crystal & symmetry & functional & result \\
\hline
cubic perovskite RbMgF3 & Pm-3m & hybrid DFT (HSE06) & total magnetic moment per atom 0.0 μB per atom \\
Si2OCl2 & C2/m & an independent-particle absorption spectrum (r²SCAN+D4, shifted to HSE06's gap) & photon energy at which the absorption coefficient reaches 1 μm⁻¹ 1.75 eV; IPA optical dielectric constant 3.53; Δn(ω→0) in the IPA 0.469; static refractive index in the independent-particle approximation 1.88; calculated optical absorption edge minus bandgap 0.00 eV \\
AuO₂Tl & #63 & DFT (r2SCAN) & atomic volume 19 Å³ per atom \\
Bi₅La₃Mg & #193 & PBEsol, Reuss's bound at 300 K & PBEsol Reuss bulk modulus K_R at room temperature 52.3 GPa \\